Calculated properties

compound & system & method & La–N(NH₃) WBI & lanthanum–hydroxo Wiberg bond order (WBO) & minimum La–water Wiberg bond order & maximum La–OH₂ Wiberg bond index \\
\hline
[La(NH3)(OH)(H2O)7]²⁺(aq) & tricapped trigonal prismatic, singlet & ωB97M-V/SMD//B3LYP-D4 with no outer waters & 0.29 & 0.41 & 0.17 & 0.25 \\